Simulation summary

compound, system, theory, remark, result
reaction Ti(C6H6)2(g) + 2 SiH2I2(g) → TiSi2(s) + C6H6(g) + 3 C2H2(g) + 2 H2(g) + 4 I(g), -, ωB97M-V with measured sublimation enthalpies and rev-vdW-DF2's formation energy of the solid, this method missed its lab check, ΔH_rxn(298 K) 10.42 eV
bond-breaking step CH₃CH₂I* → C₂H₅* + iodine adatom on iridium (111) with a preadsorbed PF₃ density of 2.9 nm⁻², in-plane cell area 1.03 nm², r²SCAN+rVV10//rev-vdW-DF2, the same calculation in rev-vdW-DF2 missed its lab check on clean surfaces' barriers; any barrier to entering the layer is left out, apparent activation energy relative to the gas-phase reactant -0.79 eV
"bare, unpassivated (101) surface of the anatase polymorph of TiO₂", "C atom (bonded to 2 H, C and Al, and to Ti of the surface) of intact adsorbed AlEt3, at a coverage of 0.86/nm²", PBEsol ΔSCF on r²SCAN+rVV10 geometries, "not checked against measurements; at best metastable, as a reacted form is lower", "ΔBE(C 1s) vs. C bonded to 2 H, C and Al in AlEt3(g) -0.63 eV"
the reaction SiBr4* → SiBr3* + Br* on Si-terminated Mo3Si(110) precovered with 11.8 Si per nm², 1.35 nm² cell, rev-vdW-DF2, this method missed its lab check on clean surfaces' barriers; the saddle is mainly another motion than the bond's breaking, E_a from the adsorbed reactant 0.39 eV; apparent activation energy relative to the gas-phase reactant -0.20 eV
reaction Co(Me-amd)2* + H* → Co(Me-amd)* + HMe-amd* on Co(0001), "HMe-amd: N,N'-dimethylacetamidine, Me-amd: N,N'-dimethylacetamidinate", harmonic transition-state theory on optB88-vdW//rev-vdW-DF2, the same calculation in rev-vdW-DF2 missed its lab check on barriers, "log10 of the forward rate constant in s⁻¹ at 200 °C, per site at unit coverages -4.9; log10 of the forward rate constant in s⁻¹ at 300 °C, per site at unit coverages -1.4; log10 of the forward rate constant in s⁻¹ at 400 °C, per site at unit coverages 1.1; log10(k_rev/s⁻¹) at 300 °C, per site at unit coverages 3.0"
non-crystalline CaMgSi₂O₆, "reaction Ca-O + NH3 → Ca-NH2 + H-O of one molecule with one Ca-O bond, a single bond of length 2.38 Å selected for low TS energy, target Ca bound to 5 O, departing O bound to 1 Si plus 3 Ca at 112°, 118° and 136° from the bond", PBE0-D3(BJ) on r²SCAN+rVV10 geometries, "barely checked against measurements; a learned potential made the glass; other bonds change too; probably about 0.2 eV too low, to judge by coupled cluster on molecules; the search is unsure in glasses with a metal", transition-state energy relative to the gas-phase molecule and pristine glass 0.80 eV; activation barrier ΔE‡ referenced to the molecule's most stable precursor state at the bond 0.86 eV
polar orthorhombic (Pca21) ZrO2 with N on 3.12% of the anion sites and compensating vacancies on 1.56% of the O sites, "(111) film at +2% biaxial strain, Zr32O61N2 cell, uniform polarization reversal through the tetragonal structure", DFT (PBEsol), not checked against measurements; the tetragonal structure is distorted, "reaction energy of polarization switching, E_final − E_initial, without dopant rearrangement 5.8 meV per formula unit; half the switched polarization along c 44.3 μC/cm²"
amorphous In-Ga-Zn oxide (In:Ga:Zn = 5:1:6), "O atom (bonded to 1 In and 3 Zn; 3.33 Å from the defect) at an O vacancy with one H 3.3 Å away (charge -1; as H on metal; the missing O was bonded to 2 In and 2 Zn; the metals nearest to the vacant site are In at 1.6 Å, Zn at 1.8 Å, Zn at 2.0 Å, Zn at 2.3 Å and Zn at 3.6 Å)", r2SCAN meta-GGA, "such values missed their lab check; a learned potential made the glass; it may ionize in a larger cell; metals trap two of the electrons, and in HSE06 such forms are almost never as stable as charge +1", C_Q (e²qQ/h) of ¹⁷O -2.59 MHz; quadrupole asymmetry parameter η 0.26
"H-MoSTe/MoSe₂ van der Waals bilayer (AbA CaC, upper layer ordered Te-Mo-S from the interface)", "stacking listed bottom to top, anions in uppercase, layers strained to a common in-plane lattice constant", optB86b-vdW, not checked against measurements, calculated energy gap 0.78 eV
Si–N bond cleavage in SiF₃-NHBH₂ (a cluster model of SiBN) by F⁻ in aqueous solution, "extra explicit waters: 3, etchant: 1 M, mechanism: associative", PBE0-D3(BJ)/SMD//B3LYP-D4, this method missed its lab check; the change with temperature is unreliable; ωB97M-V's Si-N barriers are far below those from measured etch rates, base-10 logarithm of the per-bond Eyring rate in s⁻¹ at 80 °C and an etchant concentration of 1 mol L⁻¹ 2.0
α-cristobalite SiO2(101) with 4.9 single silanols per nm², "band of the rock of CH3 bonded to N (mixed with the antisymmetric deformation of CH3 bonded to N; the highest in wavenumber of 3 such; 3 modes per cell) at the reacting site after the step O-H* + HfCp(NMe2)3 → O-Hf(NMe2)3* + CpH, 1.6 nm² cell", DFT (PBEsol), "not checked against measurements; the product may have lower forms; rough, from few k-points", sum of the two in-plane components of the infrared intensity per cell 100 km/mol
4H-SiC (space group P6₃mc) in which Se replaces 2.78% of the Si atoms (1.3×10²¹ cm⁻³), "periodic array of neutral dopants, site beside 4 C (quasi-cubic), at the undoped r2SCAN lattice, second-lowest competing form, moved to the site beside 4 C (hexagonal), site symmetry 3m", r2SCAN meta-GGA, not checked against measurements, total energy relative to the favored structure with 3m site symmetry 0.20 eV; average Se nearest-neighbor distance 2.091 angstrom; shortest Se nearest-neighbor distance 1.950 angstrom; largest distance from Se to a nearest neighbor 2.516 angstrom; Se displacement from the substitutional site 0.55 angstrom
amorphous InGaZnO4 with 6.9 OH per nm², "band of the bend of OH bonded to Ga and In (the 5th highest in wavenumber of 5 such; one mode per cell) at the reacting site after the step O-SiH2(NEt2)* + H2O → O-SiH2(OH)* + HNEt2 (earlier: SiH2(NEt2)2 binds at O-H and loses NEt2 as HNEt2), 1.2 nm² cell", rev-vdW-DF2, "such values missed their lab check in r2SCAN+rVV10; one small patch, and a learned potential made the glass; the product may have lower forms", harmonic frequency 431 cm⁻¹
protolytic elimination of CH₄ from Al(CH₃)₃ + HBr to form Al(CH₃)₂Br in the gas phase, -, PBE0-D3(BJ)//ωB97X-D3(BJ), the same calculation in ωB97M-V missed its lab check on activation energies, enthalpy of the singlet transition state relative to the separated reactants at 298 K -17.6 kJ mol⁻¹
"hydroxylated β-Ga₂O₃(010) surface (5.8 terminal OH nm⁻², 5.8 bridging OH nm⁻²)", "reaction O-H* + Ta(NMe2)5 → O-Ta(NMe2)4* + HNMe2 (first ligand exchange), A = 1.37 nm² per surface cell", transition-state theory on r²SCAN+rVV10, this method missed its lab check on barriers, "log10 k (s⁻¹) for barrier crossing from the adsorbed state, 100 °C 8.2; log10 k (s⁻¹) for barrier crossing from the adsorbed state, 200 °C 9.0; log10 k (s⁻¹) for barrier crossing from the adsorbed state, 300 °C 9.5; log10 k (s⁻¹) for barrier crossing from the adsorbed state, 400 °C 9.8"
"Cl-covered Si₀.₅Ge₀.₅(100) surface (2×1, 1 Cl on each dimer atom)", "etch step (*Ge)GeCl3 → *GeCl + GeCl2(g) (GeCl2 leaving; once the site has reacted with 2 HCl), at the Ge coordinated before reaction to three Cl (2.15, 2.15, 2.16 Å) and one Ge (2.49 Å), the 2.15 Å and 2.49 Å bonds breaking, 1.22 nm² cell", HSE06-D3(BJ)//r²SCAN+rVV10, r2SCAN+rVV10 missed its lab check on desorption; includes the strain of a crowded layer; may include the relief of strain in an etched pit; one random arrangement of the alloy, energy of reaction to form the isolated products 0.69 eV; desorption energy of the gas-phase product 0.57 eV